Computed values

1. the first transition state in the aqueous cleavage of the In-P bond of In(OH)2(H2O)-PH2 (a cluster model of InP) by H2SO4, 3 further explicit waters, etchant at 1 mol/L, its parts already together, a path on which the metal first binds the new group; at this point: H transfer: B3LYP-D4/C-PCM indium–phosphorus separation along the bond to the leaving group 2.543 Å, magnitude of the imaginary frequency ν‡ 1088 cm^-1